Simulation summary

Crystal	Space group	Case	Theory	Remark	Ionization energy [eV]	lab value
Ag2HfCl6	-	sheet	PBEsol	-	6.67	-
Ga2AsSb	I-42d	(110) surface, 8.4 Å film	PBEsol	-	4.77	-
LaCrS3 (010) surface	Pnma	t_film = 5.7 Å	r2SCAN	-	5.15	-
Sr2SeBr2	-	Cl atom occupying a Br lattice site (Cl_Br) in a sheet, substitution level 1/14	r2SCAN	doubtful	7.00	-
lutetium oxybromide (LuOBr)	R-3m	sheet, 2 ML	LDA	-	7.27	-
silver chloride (AgCl)	R3m	(11-20) surface, t_film = 10.4 Å	r2SCAN	-	6.75	AgCl (Fm-3m): ionisation energy 6 eV (photoemission threshold)
ordered InP0.75Sb0.25 (11-20) surface	R3m	t_film = 10.7 Å	HSE06	-	5.19	-
CdSiN2 (010) surface	Pna21	t_film = 6.7 Å	HISS	-	6.62	-
ordered Cd0.75Zn0.25S (11-20) surface	R3m	t_film = 10.1 Å	HSE06	-	6.58	-
BaAgAsTe3	P21/m	(110) surface, 7.8 Å film	PBEsol	-	4.15	-
Ga3Al2NP4	-	(010) film, about 8 Å thick (on the ordered crystal's own axes), with As for the outermost P	HSEsol	-	5.92	-
silicon disulfide (SiS2)	-	(010) film, thickness ≈ 12 Å, Te substituted for the outermost S	r2SCAN	-	5.98	-
TeSe2	C2	sheet, 3 ML	HSE06+D3	-	5.61	-
tungsten difluoride dioxide (WO2F2)	Cc	sheet, 1 ML	HSE06	-	10.06	-
LiSb3O4Cl2	Amm2	(110) surface, 3.7 Å film	PBEsol+D3	-	5.42	-
CdCN2	R-3m	(11-20) surface, 8.8 Å film	LDA	-	5.32	-
CaMgGe (100) surface	P4/nmm	t_film = 13.1 Å	LDA	-	3.43	-
Ga2SnTe (110) surface	I-42d	t_film = 8.7 Å	HLE16	-	5.46	-
ordered Cd0.2Zn0.8Te (010) surface	Cm	t_film = 8.7 Å	r2SCAN	-	5.48	-
ZrTi2Sn2S10	-	sheet	PBEsol	-	6.36	-
Y2CI2	-	Sc substituting for Y in a sheet, 1 in 14	HISS	-	5.92	-
Mg2MnCl6	-	neutral Mg on the Cl site (Mg_Cl) (next to 2 Mg and 1 Mn) in a sheet, 27-atom supercell	PBEsol	doubtful	4.35	-
RbAu2AsS4	I222	(100) surface, 9.3 Å film	PBEsol+D3	-	5.50	-
Cs2SnBr4I2 (100) surface	I4/mmm	t_film = 15.9 Å	PBEsol	-	6.26	-